Simulation summary

GGA-PBEsol predicts that Hf3Bi2Sb in Cmcm (remark: without LO-TO splitting) has a maximum zone-center phonon frequency (no LO-TO splitting) of 177 cm-1.
AM05 gives MgGaF5 in P-1 (remark: without LO-TO splitting) a maximum zone-center phonon frequency (no LO-TO splitting) of 859 cm-1.
GGA-PBEsol predicts that Ga5N2P2As in Imm2 (remark: without LO-TO splitting) has a maximum zone-center phonon frequency (no LO-TO splitting) of 496 cm-1.
DFT-LDA gives MgNbRuAl in F-43m (remark: without LO-TO splitting) a maximum zone-center phonon frequency (no LO-TO splitting) of 369 cm-1.
GGA-PBEsol gives ZrVCu2Si4 in P4mm (remark: without LO-TO splitting) a maximum zone-center phonon frequency (no LO-TO splitting) of 386 cm-1.
MACE-MPA-0+D3(BJ) (machine-learned potential) gives Sc6UO12 in R-3 (remark: without LO-TO splitting) a maximum zone-center phonon frequency (no LO-TO splitting) of 721 cm-1.
PET-OMat-S (machine-learned potential) gives BaMoPO6 in P312 (remark: without LO-TO splitting) a maximum zone-center phonon frequency (no LO-TO splitting) of 762 cm-1.
PET-OMAD-S+D3(BJ) (machine-learned potential) gives C17H22B10 in P-1 (remark: without LO-TO splitting) a maximum zone-center phonon frequency (no LO-TO splitting) of 3115 cm-1.